Calculated properties

| Crystal | System | Method | Remark | Result |
|---|---|---|---|---|
| β-Si₃N₄(0001) with a mixed termination of Si-H at 6.0 nm⁻² and NH at 6.0 nm⁻² | butanethiol adsorbed, 1.50 nm² of surface per supercell | transition-state theory on optB88-vdW//r²SCAN+rVV10 | not checked against measurements | Arrhenius activation energy of molecular desorption (250 °C) 0.57 eV; log10 of the rate constant of molecular desorption in s⁻¹ (150 °C) 9.9; log10 of the rate constant of molecular desorption in s⁻¹ (250 °C) 11.2; log10 of the rate constant of molecular desorption in s⁻¹ (350 °C) 12.1; log10 of the rate constant of molecular desorption in s⁻¹ (450 °C) 12.7 |
| amorphous SiO₂ with 4.1 OH/nm² | tetrakis(ethylmethylamido)hafnium adsorbed, 1.45 nm² of surface per supercell | transition-state theory on ωB97M-V//r²SCAN+rVV10 | not checked against measurements; one patch of a glass that a learned potential made; the slab has a lower form | Arrhenius activation energy of molecular desorption (250 °C) 1.29 eV; log10 of the rate constant of molecular desorption in s⁻¹ (150 °C) 6.5; log10 of the rate constant of molecular desorption in s⁻¹ (250 °C) 9.5; log10 of the rate constant of molecular desorption in s⁻¹ (350 °C) 11.5; log10 of the rate constant of molecular desorption in s⁻¹ (450 °C) 12.9 |
| clean (0001) facet of Ru | TiCl4 adsorbed on a full inhibitor layer of acetylacetone (enol) (bound by Hacac → C5H7O2* + ½ H2; 2.5 per nm²), 1.57 nm² of surface per supercell | transition-state theory on rev-vdW-DF2//r²SCAN+rVV10 | not checked against measurements; with estimated vibrations | Arrhenius activation energy of molecular desorption (250 °C) 0.55 eV; log10 of the rate constant of molecular desorption in s⁻¹ (150 °C) 9.6; log10 of the rate constant of molecular desorption in s⁻¹ (250 °C) 10.9; log10 of the rate constant of molecular desorption in s⁻¹ (350 °C) 11.7 |
| clean (110) facet of W | MoCl5 adsorbed on a full inhibitor layer of butylamine (bound by BuNH2 → C4H10N* + ½ H2; 6.1 per nm²), less one molecule per cell,, 1.48 nm² of surface per supercell | transition-state theory on optB88-vdW//r²SCAN+rVV10 | not checked against measurements; it binds more strongly between the inhibitors; the adsorbed precursor is ionized, so this holds only at about one per cell; with estimated vibrations | Arrhenius activation energy of molecular desorption (400 °C) 1.60 eV; log10 of the rate constant of molecular desorption in s⁻¹ (250 °C) 1.4; log10 of the rate constant of molecular desorption in s⁻¹ (400 °C) 4.9; log10 of the rate constant of molecular desorption in s⁻¹ (550 °C) 7.1 |
| amorphous Al₂O₃ with 7.2 OH/nm² | (ethylcyclopentadienyl)(pyrrolyl)ruthenium adsorbed, 1.11 nm² of surface per supercell | transition-state theory on HSE06-D3(BJ)//r²SCAN+rVV10 | not checked against measurements; one patch of a glass that a learned potential made; the slab has a lower form | Arrhenius activation energy of molecular desorption (250 °C) 1.94 eV; log10 of the rate constant of molecular desorption in s⁻¹ (150 °C) -4.1; log10 of the rate constant of molecular desorption in s⁻¹ (250 °C) 0.3; log10 of the rate constant of molecular desorption in s⁻¹ (350 °C) 3.3; log10 of the rate constant of molecular desorption in s⁻¹ (450 °C) 5.4 |
| amorphous HfO₂ with 6.7 OH/nm² | tetrakis(dimethylamido)hafnium adsorbed on a full inhibitor layer of ethanol (bound by EtOH + OH* → C2H5O* + H2O; 5.9 per nm²), less one molecule per cell,, 1.19 nm² of surface per supercell | transition-state theory on HSE06-D3(BJ)//r²SCAN+rVV10 | not checked against measurements; one patch of a glass that a learned potential made; with estimated vibrations | Arrhenius activation energy of molecular desorption (250 °C) 0.83 eV; log10 of the rate constant of molecular desorption in s⁻¹ (150 °C) 9.2; log10 of the rate constant of molecular desorption in s⁻¹ (250 °C) 11.1; log10 of the rate constant of molecular desorption in s⁻¹ (350 °C) 12.4 |